{"formula": "VTaAs2Br2", "case": "two-dimensional crystal, +0.5% biaxial strain in its plane", "xc": "PBEsol", "average nearest-neighbour interatomic distance [Å]": 2.527, "vertical height h between the lowest and highest atoms [Å]": 3.361, "shortest V–neighbor distance in the first coordination shell [Å]": 2.484, "maximum distance from V to its first-shell neighbors [Å]": 2.593}
{"formula": "ScInAl2N4", "sg": "Pm", "case": "+3.6% uniaxial strain along [010], other dimensions held", "xc": "PBE", "average nearest-neighbour interatomic distance [Å]": 1.974, "shortest N–neighbor distance in the first coordination shell [Å]": 1.905, "maximum distance from N to its first-shell neighbors [Å]": 2.214}
{"formula": "ScTaMgAs", "sg": "Pmmn", "case": "on the lattice of ScTaInAs", "xc": "r²SCAN", "average nearest-neighbour interatomic distance [Å]": 2.628, "⟨d⟩ from the Mg site to its 6 NNs [Å]": 2.971}
{"formula": "ordered CuIn0.25Ga0.75O2", "sg": "P-3m1, no. 164", "case": "+1.5% shear strain between [11-20] and [0001]", "xc": "PBEsol", "average nearest-neighbour interatomic distance [Å]": 1.886, "shortest O–neighbor distance in the first coordination shell [Å]": 1.830, "maximum distance from O to its first-shell neighbors [Å]": 2.018}
{"formula": "Fe2CoPd", "sg": "P4/mmm, no. 123", "case": "-3.6% uniaxial strain along [001], other dimensions held", "xc": "PBEsol", "average nearest-neighbour interatomic distance [Å]": 2.442, "shortest Fe–neighbor distance in the first coordination shell [Å]": 2.388, "maximum distance from Fe to its first-shell neighbors [Å]": 2.882}
{"formula": "SnS2", "sg": "Fd-3m, no. 227", "case": "+1.6% uniaxial strain along [111], other dimensions held", "xc": "PBEsol", "average nearest-neighbour interatomic distance [Å]": 2.576, "shortest Sn–neighbor distance in the first coordination shell [Å]": 2.572, "maximum distance from Sn to its first-shell neighbors [Å]": 2.585}
{"formula": "CuInSn2P4", "sg": "I-4, no. 82", "case": "+1.2% shear strain between [100] and [001]", "xc": "PBEsol", "average nearest-neighbour interatomic distance [Å]": 2.370, "shortest Cu–neighbor distance in the first coordination shell [Å]": 2.272, "maximum distance from Cu to its first-shell neighbors [Å]": 2.276}
{"formula": "PdNiGe2", "sg": "Pmn21, no. 31", "case": "+5.4% shear strain between [100] and [001]", "xc": "PBEsol", "average nearest-neighbour interatomic distance [Å]": 2.394, "shortest Pd–neighbor distance in the first coordination shell [Å]": 2.399, "maximum distance from Pd to its first-shell neighbors [Å]": 2.951}